{"compound": "K3Na2I5", "space_group": "Immm, orthorhombic", "system": "tellurium replacing iodine (next to 4 K and 2 Na), substituted fraction x = 1/15", "method": "r2SCAN+D3(BJ)-ATM", "calculated widest gap in the density of states around EF [eV]": 2.735, "calculated HOMO-LUMO gap [eV]": 0.719}
{"compound": "Y2RhSn", "space_group": "P21/m, monoclinic", "system": "(010) facet, 5.8-Å-thick slab", "method": "r2SCAN meta-GGA", "work function φ [eV]": 3.3}
{"compound": "Cd4HgS2Se3", "space_group": "R3m", "system": "(11-20) surface, 8.5 Å film", "method": "HSE06 hybrid DFT", "ionisation energy [eV]": 6.3}
{"compound": "Ti6HfCN6", "space_group": "R3m, rhombohedral", "method": "SCAN", "remark": "doubtful: it includes the strain energy of another functional's geometry", "ΔEf [eV per atom]": -1.8}
{"compound": "HfGeN2O", "space_group": "Cm", "system": "S substituting for N (next to 2 Ge and 1 Hf), 1 in 14", "method": "HSE06 hybrid DFT", "calculated widest gap in the density of states around EF [eV]": 2.794, "calculated HOMO-LUMO gap [eV]": 0.000}
{"compound": "V5Cr4", "space_group": "I4/mmm, tetragonal", "method": "mBEEF", "calculated band gap [eV]": 0.0}
{"compound": "ZnN6", "space_group": "C2, monoclinic", "system": "thallium replacing zinc, substituted fraction x = 1/4", "method": "SCAN+rVV10", "remark": "doubtful: it includes the strain energy of another functional's geometry", "energy of substitution [eV]": 2.6}
{"compound": "Ge2SSe", "system": "neutral Se vacancy in a sheet, 32-atom cell", "method": "r2SCAN meta-GGA", "calculated widest gap in the density of states around EF [eV]": 0.823, "calculated HOMO-LUMO gap [eV]": 0.823}
{"compound": "Pt2Co2SiGe", "space_group": "P4mm, tetragonal", "system": "gallium replacing silicon, substituted fraction x = 1/4", "method": "HSE06 hybrid DFT", "remark": "doubtful: it includes the strain energy of another functional's geometry", "energy of substitution [eV]": -0.3}
{"compound": "Li2SrGeS4", "space_group": "I-42m, tetragonal", "system": "(100) facet, 16.3-Å-thick slab", "method": "DFT (PBEsol)", "avg. NN distance rNN [Å]": 2.367, "height difference between the highest and lowest nuclei in the film [Å]": 15.82, "shortest interatomic contact [Å]": 2.190}
{"compound": "D022 WNi3", "system": "(100) facet, 3.5-Å-thick slab", "method": "HSE06 hybrid DFT", "remark": "doubtful", "work function φ [eV]": 5.1}
{"compound": "NbMoCo4", "space_group": "P-3m1, trigonal", "system": "(10-10) facet, 8.1-Å-thick slab", "method": "HSE06 hybrid DFT", "calculated band gap [eV]": 0.0}
{"compound": "Y2RuFeSi2", "space_group": "P-4m2", "system": "Pb substituting for Si, 1 in 8", "method": "SevenNet-l3i5 (machine-learned potential)", "energy of substitution [eV]": 1.8}
{"compound": "CaLa4N4", "space_group": "I4/m, tetragonal", "system": "(001) facet, 5.3-Å-thick slab", "method": "DFT (PBEsol)", "surface formation energy [J/m²]": 0.4}
{"compound": "Ca2Pd3", "space_group": "P4/mbm", "method": "r2SCAN meta-GGA", "mean atomic volume [A^3/atom]": 21}
{"compound": "GdVO4", "space_group": "I41/amd", "system": "Y substituting for Gd, 1 in 6", "method": "HSE06 hybrid DFT", "energy of substitution [eV]": -0.3}
{"compound": "Ga8P3As3Sb2", "space_group": "Amm2", "system": "Si substituting for Ga (next to 4 P), 1 in 16", "method": "HSE06 hybrid DFT", "calculated widest gap in the density of states around EF [eV]": 0.655, "calculated HOMO-LUMO gap [eV]": 0.000}
{"compound": "Y2Sc2Ge2N", "space_group": "I4/mmm, tetragonal", "system": "(100) facet, 6.4-Å-thick slab", "method": "DFT (PBEsol)", "surface formation energy [J/m²]": 1.6}
{"compound": "Ta5Nb2Co6", "space_group": "R-3m, rhombohedral", "system": "(10-11) facet, 12.6-Å-thick slab", "method": "r2SCAN meta-GGA", "work function φ [eV]": 4.2}
{"compound": "Ta4Ru", "space_group": "I4/m, tetragonal", "system": "(100) facet, 10.8-Å-thick slab", "method": "r2SCAN meta-GGA", "avg. NN distance rNN [Å]": 2.700, "height difference between the highest and lowest nuclei in the film [Å]": 9.942, "shortest interatomic contact [Å]": 2.638}
{"compound": "BaAu3Bi3", "space_group": "P63/m, hexagonal", "method": "DFT (PBEsol)", "bulk modulus [GPa]": 52}
{"compound": "LiAg3Ru2O6", "space_group": "C2/m, monoclinic", "system": "(010) facet, 4.4-Å-thick slab", "method": "DFT (PBEsol)", "N(E) within ~0.2 eV of EF [states/eV per atom]": 0.327, "spin polarisation of the electronic states near the Fermi level [%]": 23.00, "largest local spin magnetic moment μ_spin [μB]": 0.344}
{"compound": "Mg3ZnC4N8", "space_group": "C2, monoclinic", "method": "r2SCAN meta-GGA", "calculated band gap [eV]": 4.3}
{"compound": "W2Mo2Co", "space_group": "Cm, monoclinic", "system": "(010) facet, 7.8-Å-thick slab", "method": "r2SCAN meta-GGA", "net spin moment [μB/atom]": 0.3}
{"compound": "Ag2ZnCl4", "space_group": "I-4", "method": "HSE06 hybrid DFT", "calculated widest gap in the density of states around EF [eV]": 3.740, "calculated HOMO-LUMO gap [eV]": 3.740}
{"compound": "Heusler ScPd2Sn", "system": "(110) facet, 6.9-Å-thick slab", "method": "HSE06 hybrid DFT", "work function φ [eV]": 4.0}
{"compound": "Y4IrIn", "space_group": "F-43m, cubic", "method": "HSE06 hybrid DFT", "N(E) within ~0.4 eV of EF [states/eV per atom]": 0.617}
{"compound": "indium phosphide (InP)", "space_group": "P42/mnm, tetragonal", "system": "(100) facet, 17.9-Å-thick slab", "lab value": "InP (F-43m): ionisation energy 5.65 eV ((100) face, cleaned and annealed surface, UV photoemission)", "method": "HSE12s", "ionisation energy [eV]": 5.7}
{"compound": "Cs2Li3Br5", "space_group": "C2/m, monoclinic", "system": "(010) facet, 4.3-Å-thick slab", "method": "PBEsol+D3(BJ)", "E_vac − E_CBM [eV]": 1.9}
{"compound": "Pb2Sn4S3Se3", "space_group": "P-3m1, trigonal", "system": "(10-10) facet, 3.6-Å-thick slab", "method": "BEEF-vdW", "ionisation energy [eV]": 4.8}
{"compound": "InCuGa2O4", "space_group": "C2/m", "method": "r2SCAN+SOC", "N(E) within ~0.4 eV of EF [states/eV per atom]": 0.098}
{"compound": "BiInSe3", "space_group": "Pnma, orthorhombic", "system": "(010) facet, 4.1-Å-thick slab", "method": "HSE06 hybrid DFT", "ionisation energy [eV]": 6.5}